First-principles data

YCoGe2 in Cmcm by r2SCAN + Boltzmann transport (remark: this method missed its lab check) → phonon-limited resistivity at 373 K (along a) 22.5 μΩ cm, phonon-limited resistivity at 373 K (along b) 76.5 μΩ cm, phonon-limited resistivity at 373 K (along c) 18.0 μΩ cm, phonon-limited resistivity at 373 K (averaged over directions) 26.5 μΩ cm